First-principles data

| Compound | Case | Method | Force pulling the Si atom back toward the surface at 85.05 fs [eV/Å] | Force pulling the Si atom back toward the surface at 112.87 fs [eV/Å] | Force pulling the Si atom back toward the surface at 148.64 fs [eV/Å] |
|---|---|---|---|---|---|
| pristine Si$_{0.5}$Ge$_{0.5}$(100) in the p(2×2) asymmetric-dimer configuration | recoil ejection of Si from the surface, kick along the outward normal to the Si atom, which has 3 Si-Ge bonds to the surface and lies 0.88 Å below the highest atom, 1.22 nm² cell at 0 K, one trajectory after a recoil of 6.391 eV | r2SCAN molecular dynamics | 0.63 | 0.36 | 0.26 |